Simulation summary

formula, case, method, shortest distance from the molecule's F to the surface's Cu [angstrom], relative lengthening of the molecule's most elongated Mo-F bond upon adsorption [%], Bader net charge of the adsorbate [e]
bare Cu(111), "MoOF4 adsorbed, 0.88 nm² cell", r²SCAN+rVV10, 2.20, 6, -0.89